transition-state theory on r2SCAN+rVV10 (no better than guessing on published processes) gives the initial uptake of MoOF4 after the inhibitor butanethiol (100 Pa; a full layer wherever it stays) on bare TiN(100) versus amorphous SiO2 with 4.1 OH per nm² (precursor at 10 Pa) (remark: this method missed its lab check on sticking probabilities; first steps on ideal surfaces, not a film's selectivity; one patch of a glass that a learned potential made; the slab has a lower form; this approach missed its lab check on selectivity; uptake on TiN(100) is rough) a base-10 logarithm of the TiN(100)-to-SiO2 uptake rate ratio at 250 °C of -10.2, a base-10 logarithm of the TiN(100)-to-SiO2 uptake rate ratio at 400 °C of -8.3 and a base-10 logarithm of the TiN(100)-to-SiO2 uptake rate ratio at 550 °C of -7.1.